With optB88-vdW, we obtain for CdZn3S3Se [P3m1] a mean atomic volume of 22.6 Å³ per atom. Calculations on GaAlNSb [Pmm2, #25] with DFT (PBEsol) yield a D_calc of 5.295 g/cm^3, a mean nearest-neighbour distance of 2.135 angstrom, a length of lattice vector a of 3.260 angstrom, a unit-cell parameter b of 3.948 angstrom, a lattice constant c of 5.663 angstrom and an average of the 4 shortest interatomic distances from the N site of 1.999 angstrom. Calculations on IrNi7Si4 [P-3m1, #164] with PET-OMat-S (machine-learned potential) yield a bulk elastic modulus of 216 GPa. With PBE+U, we obtain for ordered Mg1.5Zn0.5SiO4 [Pmc21, #26] a theoretical Eg of 4.22 eV. Calculations on zinc-blende Sn0.5Si0.5 (under biaxial strain of -1.5% in the (111) plane) with PET-MAD-S 1.6+D3(BJ) (machine-learned potential) yield a mean atomic volume of 26.5 Å³ per atom. With DFT (PBE), we obtain for L12 NbRu3 [Pm-3m] a bulk elastic modulus of 276 GPa. Calculations on ordered Hg0.5Mg0.5Se0.5Te0.5 [Pmm2, #25] (in the HgCdSeTe lattice) with PBE0 yield a theoretical Eg of 1.65 eV. With SCAN, we obtain for PtMoS4 [Imma, #74] a DOS within ~0.4 eV of EF of 0.526 states/eV per atom.